Formula, Space group, System, Functional, Remark, Result
Ru(CO)₃ adsorbed on the Al-terminated RuAl(100) surface, -, -, optB88-vdW//rev-vdW-DF2, the same calculation in rev-vdW-DF2 missed its lab check, "ΔE_f [Ru(s), CH₄(g), H₂O(g), H₂(g) reference] 3.05 eV"
alpha-alumina, -, "O-vacancy-assisted migration of O-site N, path: the lowest for long-range travel, charge -1", HSE06, a rival form or path lies close; a loosely converged saddle; not checked against measurements, "ΔV_m (> 0 if the migration barrier rises under compression) 5.5 Å^3; ∂E_m/∂ε_biax in the (001) plane, tensile strain positive -191 meV/%; lower limit over orientations of the slope of hopping barrier versus tensile strain, uniaxial loading along [100] -83 meV/%; max. dE_m/dε over orientations (uniaxial stress ∥ [100], tensile ε > 0) -58 meV/%"
gaseous B(OMe), -, name: methoxoboron, ωB97M-V//ωB97X-D3(BJ), -, multiplicity of the electronic ground state 1
NH₂⁻ + Si(NH₂)₃ fragmentation channel in DEA to gaseous Si(NH₂)₄, -, -, ωB97M-V//ωB97X-D3(BJ), not checked against measurements, thermodynamic threshold (T = 0 K) 4.25 eV
monoclinic HfO2, P21/c, "interstitial N, charge -1, on the O site with 3 Hf at 2.04 to 2.14 Å, atom: O with 1 N at 1.51 Å and 3 Hf at 2.20 to 2.30 Å, 1.5 Å from the defect", r2SCAN, -, ground-state q_Bader(O) -0.92 e; Δq_Bader(O) relative to the pristine bulk 0.37 e
β-gallium oxide, "C2/m, No. 12", "Ga-site Zn, charge 0, spin 1/2, on the Ga site with 4 O at a mean 1.84 Å, about Cs symmetry", HSE06, -, combined contribution of all gallium atoms to the net spin magnetisation -0.02 electrons; combined contribution of all oxygen atoms to the net spin magnetisation 1.00 electrons; combined contribution of all zinc atoms to the net spin magnetisation 0.01 electrons
tantalum, "Im3̄m, No. 229", "O atoms dispersed at random in the lattice interstices, 3.0 per 100 lattice sites", r²SCAN on PBEsol geometries, -, density of states at the Fermi level 1.1 states/(eV atom)
transition state in the aqueous cleavage of the In-O bond of In(OH)2(H2O)-OIn(OH)2(H2O) (a cluster model of In2O3) by OH⁻, -, "3 further explicit waters, etchant at 1 mol/L, hydrolysis; at this point: In-O breaks", ωB97M-V/SMD//B3LYP-D4, -, In–O(leaving group) Wiberg bond index 0.06; charge of the central In in Knizia's intrinsic atomic orbital scheme 1.57 e; charge of the departing O atom in the intrinsic atomic orbital basis -0.92 e
"missing O atom with F added, near the boundary of amorphous HfO₂ on amorphous In₃GaZn₂O₈", -, 2.0 Å into the amorphous HfO2 from interface 1, r2SCAN, one site in one model; shallow levels aren't counted, charge state stable throughout the band gap of amorphous In₃GaZn₂O₈ 1 e
amorphous Zr2Al2O7, -, "reaction Al-O + HF → Al-F + H-O of one molecule with one Al-O bond, at one 1.84 Å bond picked for a low transition state, with the attacked Al bonded to 5 O, and the leaving O to 2 Al and 1 Zr at angles of 99° and 106° to the bond, in the product", r²SCAN+rVV10, a learned potential made the glass; other bonds change too; the molecule falls apart with no barrier; the attacked bond doesn't fully break, Al···O separation of the attacked centre and the leaving atom 1.95 Å; separation between the Al under attack and the incoming molecule's F 2.02 Å; distance d(F–H) between the molecule's F and the H being transferred 3.35 Å; distance between the leaving O and the transferred H 0.98 Å
gas-phase dissociation MgCp(NHMe)⁻ → Mg(NHMe) + Cp⁻, -, -, ωB97M-V//ωB97X-D3(BJ), not checked against measurements; the ion is at best metastable, fragmentation energy at 0 K 1.75 eV
2H-aluminum nitride, -, "interstitial C, net spin 0 μB at charge +2 and 1 μB at charge +1, in a metastable form at charge +2", r2SCAN, "the carrier changes its orbital on the way; one vibration describes it poorly; such barriers missed their lab check, and real ones can be far lower", "ΔE_b for h⁺ capture (Marcus), initial charge state +1 0.01 eV"
"Mo(110), with half a layer of O in threefold hollows (2×1)", -, "one impact of a neutral 25 eV Ar atom, incident along the normal, aimed at a point 0.1 Å from the highest Mo atom, on a line that passes 1.77 Å from O 1.1 Å above the top and 1.78 Å from O 1.1 Å above the top, slab at 0 K, at the moment of the greatest force on the projectile", r²SCAN+rVV10 on r²SCAN geometries, "not checked against measurements; one trajectory, not a mean", potential energy referenced to the undisturbed surface and a distant projectile 17.15 eV
β-Si₃N₄(0001) with 6.0 NH₂/nm² and 6.0 NH/nm², -, "band of the N-H stretch of hydrogen-bonded NH bonded to two Si (the higher in wavenumber of 2 such; one mode per cell) at the reacting site after the step N-H* + SiMe3Cl → N-SiMe2Cl* + CH4, 1.5 nm² cell", HSE06-D3(BJ), not checked against measurements; the product may have lower forms, out-of-plane IR intensity per cell 20 km/mol
atomic fluorine on the bare silicon (100) surface with p(2×2) tilted dimers, -, coverage 0.85 per nm², rev-vdW-DF2//r²SCAN+rVV10, the same calculation in r2SCAN+rVV10 missed its lab check, adsorption energy (negative if bound) -5.61 eV; adsorption energy relative to ½ F₂ -4.43 eV
the reaction cyclo[C(CH2CH3)(SiI2)CHCHCHCH]* → (EtCp)* + SiI2* on Ni/Si-terminated NiSi(111), -, -, optB88-vdW//rev-vdW-DF2, the same calculation in rev-vdW-DF2 missed its lab check, energy barrier for the surface reaction from the adsorbed initial state 0.51 eV
gas-phase reaction Nb(OEt)5 + H2 → NbH(OEt)4 + EtOH, -, -, CCSD(T)//PBE0-D3(BJ), not checked against measurements, "molar enthalpy of reaction, Δ_rH_m, at 298 K 117.8 kJ/mol"
InGaZnO₄ in the amorphous state, -, "Ga atom (bonded to 4 O; 2.41 Å from the defect) at interstitial H (charge +1; as a hydroxyl; nearest metals Ga at 2.3 Å, Ga at 2.4 Å, Zn at 2.6 Å, Zn at 2.6 Å and Ga at 2.9 Å)", HSE06 on r²SCAN geometries, such values missed their lab check; a learned potential made the glass, ⁷¹Ga NMR quadrupolar coupling parameter C_Q 17.7 MHz
zinc-blende aluminum arsenide, -, "missing As atom next to As-site C, in its lowest form at each charge", HSE06, not checked against measurements, "lowest eigenvalue of the elastic dipole tensor in charge state +2, with the Fermi level at the VBM (positive for lattice expansion) -7.8 eV; intermediate principal value of the elastic dipole tensor (positive = expansive) for charge state +2, Fermi level at the VBM -7.0 eV; highest principal component of the elastic dipole tensor, P_max (charge state +2, Fermi level at the valence band maximum, positive for expansion of the host) -2.6 eV"
Si₄O₅N₂ film on the Si(001) substrate, -, N atom (bonded to 3 Si at 1.73 to 1.77 Å; 4.1 Å into the amorphous Si4O5N2 from the interface) in a stack, HSE06 ΔSCF, atoms' shifts narrowly missed their lab check; one small model of the interface, N 1s chemical shift from the average binding energy in the bulk-like region of the amorphous Si₄O₅N₂ 0.32 eV
amorphous In₃GaZn₂O₈ capped with amorphous Al₂O₃, -, In atom (bonded to 4 O at 2.14 to 2.29 Å and 1 Zn at 2.60 Å; 2.2 Å from the defect's centre; 4.6 Å into the amorphous In3GaZn2O8 from the interface) at an O vacancy (charge 0; 2.8 Å into the amorphous In3GaZn2O8 from the interface) in a stack, PBEsol ΔSCF on HSE06 geometries, atoms' shifts narrowly missed their lab check; one small model of the interface; includes a wider rearrangement of the stack, E_B − ⟨E_B⟩ for In 3d (average taken inside the amorphous In₃GaZn₂O₈ without the defect) -0.55 eV; initial-state In 3d CLS vs. the mean line of the defect-free a-In₃GaZn₂O₈ interior -0.12 eV; core-hole relaxation contribution to the In 3d chemical shift vs. the defect-free a-In₃GaZn₂O₈ interior average -0.43 eV
α-cristobalite SiO2(101) with 4.9 single silanols per nm², -, "C atom (in C16H41HfN4; bonded to 3 H and C; 2.5 Å above the adsorbate-free surface's top heavy atom) of reacted Hf(NEt2)4 (turned into C16H41HfN4 (with H from the slab, on O)), coverage 0.61 per nm²", HSE06 ΔSCF on r²SCAN+rVV10 geometries, "its lab check passed, but had no case like this; other products may be lower", "C 1s binding energy (referenced to the vacuum level of the adsorbate-free surface, calibrated to one measured line) 290.64 eV"
"CH₃OH(ads) → CH₃(ads) + OH(ads) on ScSi(010) (Sc/Si termination, cell axes c < a < b)", -, -, rev-vdW-DF2, -, "d(C–O) at the transition state for the bond being cleaved 1.90 Å; transition-state imaginary-mode wavenumber with immobile slab atoms, sign dropped 502 cm^-1; net charge on the adsorbate at the saddle point (Bader partitioning) -0.56 e; ZPE correction to the forward barrier -0.14 eV"
bare TiN(100), -, "bis(ethylcyclopentadienyl)ruthenium adsorbed on a full inhibitor layer of HCOOH (bound by HCOOH → CHO2* + ½ H2; 5.6 per nm²), 1.78 nm² cell", transition-state theory on r²SCAN+rVV10, not checked against measurements; with estimated vibrations, Arrhenius activation energy for molecular desorption (250 °C) 0.73 eV; log10(A_des / s⁻¹) for molecular desorption at 250 °C 18.2; base-10 logarithm of the rate constant for desorption of the intact molecule in s⁻¹ at 150 °C 9.5; base-10 logarithm of the rate constant for desorption of the intact molecule in s⁻¹ at 250 °C 11.2; base-10 logarithm of the rate constant for desorption of the intact molecule in s⁻¹ at 350 °C 12.3